DFT results

| crystal | system | theory | result |
|---|---|---|---|
| exit-channel complex of the gas-phase RhF6 + SiH2Cl2 → RhClF5 + SiH2ClF ligand exchange | quartet | ωB97X-D3(BJ) | entropy change from the isolated reactants at 298 K and 1 bar -146.9 J/(mol K); additional inter-reactant F–Si bond distance 1.87 Å; MBO(F–Si) for the additional bond between reactants 1 and 2 0.56; Hirshfeld charge of the first reactant fragment -0.25 e; net spin population (α − β) on the first reactant moiety 2.04 |
| exit-channel complex of the gas-phase SiH2I2 + Al(CH3)3 → SiHI2CH3 + AlH(CH3)2 ligand exchange | singlet | ωB97X-D3(BJ) | entropy change from the isolated reactants at 298 K and 1 bar -163.3 J/(mol K); additional inter-reactant I–Al bond distance 2.85 Å; MBO(I–Al) for the additional bond between reactants 1 and 2 0.33; Hirshfeld charge of the first reactant fragment 0.07 e |
| reactant complex of the gas-phase protolysis Cu(acac)2 + HCl → Cu(acac)Cl + Hacac | doublet; Hacac: acetylacetone (enol), acac: acetylacetonate | ωB97X-D3(BJ) | entropy change from the isolated reactants at 298 K and 1 bar -114.3 J/(mol K); Hirshfeld charge of the first reactant fragment 0.08 e; net spin population (α − β) on the first reactant moiety 1.00 |
| product complex of the gas-phase ligand exchange Mo(CH2CHCH2)Cp(CO)2 + Si2H6 → MoHCp(CO)2 + CH2CHCH2SiH2SiH3 | singlet | ωB97X-D3(BJ) | entropy change from the isolated reactants at 298 K and 1 bar -151.1 J/(mol K); additional inter-reactant Mo–Si bond distance 2.54 Å; MBO(Mo–Si) for the additional bond between reactants 1 and 2 0.63; additional inter-reactant Mo–H bond distance 1.72 Å; MBO(Mo–H) for the additional bond between reactants 1 and 2 0.52; d(C–H) of the shorter extra bond linking the two reactants 1.92 Å |
| the reactant complex of the gas-phase reaction Ru(tmm)(CO)2 + Si(OH)(CH3)(OSiH3)2 → RuH(OSi(CH3)(OSiH3)2)(tmm)(CO)2 | singlet; second reactant: a molecular model of a silanol beside a methyl; surface modeled: a low-k organosilicate; tmm: trimethylenemethane | ωB97X-D3(BJ) | entropy change from the isolated reactants at 298 K and 1 bar -209.5 J/(mol K); additional inter-reactant Ru–Si bond distance 2.45 Å; MBO(Ru–Si) for the additional bond between reactants 1 and 2 0.62; additional inter-reactant Ru–H bond distance 1.64 Å; MBO(Ru–H) for the additional bond between reactants 1 and 2 0.50; additional inter-reactant C–Si bond distance 2.79 Å |
| the reactant complex of the gas-phase insertion Ta(CH3)3Cl2 + SiH2 → Ta(SiH2Cl)(CH3)3Cl | singlet | ωB97X-D3(BJ) | entropy change from the isolated reactants at 298 K and 1 bar -163.3 J/(mol K); additional inter-reactant Ta–H bond distance 1.99 Å; MBO(Ta–H) for the additional bond between reactants 1 and 2 0.34; Hirshfeld charge of the first reactant fragment 0.10 e |
| the reactant complex of the gas-phase ligand exchange PtF6 + Al(CH3)3 → Pt(CH3)F5 + Al(CH3)2F | triplet | ωB97X-D3(BJ) | entropy change from the isolated reactants at 298 K and 1 bar -126.9 J/(mol K); additional inter-reactant F–Al bond distance 1.74 Å; MBO(F–Al) for the additional bond between reactants 1 and 2 0.82; Hirshfeld charge of the first reactant fragment -0.72 e; net spin population (α − β) on the first reactant moiety 0.05 |
| precursor complex for gas-phase formation of MoO(OH)2F2 by addition of MoO2F2 and H2O | singlet | ωB97X-D3(BJ) | entropy change from the isolated reactants at 298 K and 1 bar -131.7 J/(mol K); Hirshfeld charge of the first reactant fragment -0.17 e |
| product complex of the gas-phase reaction RuCp2 + SiF(OSiH3)3 → RuCpF + Si(OSiH3)3(cyclo[CHCHCHCHCH]) | singlet; second reactant: a molecular model of a fluoride; surface modeled: silica | ωB97X-D3(BJ) | entropy change from the isolated reactants at 298 K and 1 bar -197.8 J/(mol K); Hirshfeld charge of the first reactant fragment 0.44 e |
| product-complex minimum on the gas-phase potential energy surface for the protolysis Co(CH2CHCH2)(CO)3 + HCl → CoCl(CO)3 + CH3CHCH2 | singlet | ωB97X-D3(BJ) | entropy change from the isolated reactants at 298 K and 1 bar -132.1 J/(mol K); Hirshfeld charge of the first reactant fragment 0.23 e |
| the reactant complex of the gas-phase protolysis CuCl + N2H4 → Cu(NH2NH) + HCl | singlet | ωB97X-D3(BJ) | entropy change from the isolated reactants at 298 K and 1 bar -135.5 J/(mol K); Hirshfeld charge of the first reactant fragment -0.22 e |
| prereaction complex for the ligand exchange Ta(CH3)3Cl2(g) + BH3(g) → TaH(CH3)3Cl(g) + BH2Cl(g) | singlet | ωB97X-D3(BJ) | entropy change from the isolated reactants at 298 K and 1 bar -161.1 J/(mol K); additional inter-reactant Ta–B bond distance 2.28 Å; MBO(Ta–B) for the additional bond between reactants 1 and 2 0.50; additional inter-reactant Ta–H bond distance 2.00 Å; MBO(Ta–H) for the additional bond between reactants 1 and 2 0.32; additional inter-reactant C–B bond distance 1.62 Å |
| the product complex of the gas-phase ligand exchange SiH2Cl2 + Al(CH3)3 → SiHCl2CH3 + AlH(CH3)2 | singlet | ωB97X-D3(BJ) | entropy change from the isolated reactants at 298 K and 1 bar -156.8 J/(mol K); additional inter-reactant Cl–Al bond distance 2.55 Å; MBO(Cl–Al) for the additional bond between reactants 1 and 2 0.30; Hirshfeld charge of the first reactant fragment 0.03 e |
| prereaction complex for the ligand exchange AlF3(g) + Si2H6(g) → AlHF2(g) + SiH3SiH2F(g) | singlet | ωB97X-D3(BJ) | entropy change from the isolated reactants at 298 K and 1 bar -133.0 J/(mol K); additional inter-reactant Al–Si bond distance 2.93 Å; MBO(Al–Si) for the additional bond between reactants 1 and 2 0.17; Hirshfeld charge of the first reactant fragment -0.21 e |
| entrance-channel complex of the gas-phase MoOF4 + H → MoOF3 + HF abstraction | doublet | ωB97X-D3(BJ) | entropy change from the isolated reactants at 298 K and 1 bar -40.8 J/(mol K); Hirshfeld charge of the first reactant fragment 0.00 e; net spin population (α − β) on the first reactant moiety 0.01 |
| intermediate in the gas-phase exchange of ligands between Rh(CH2CHCH2)(CO)2 and AlCl3 to give RhCl(CO)2 and Al(CH2CHCH2)Cl2 | singlet, with both the old and the new bonds | ωB97X-D3(BJ) | entropy change from the isolated reactants at 298 K and 1 bar -171.3 J/(mol K); Hirshfeld charge of the first reactant fragment 0.26 e |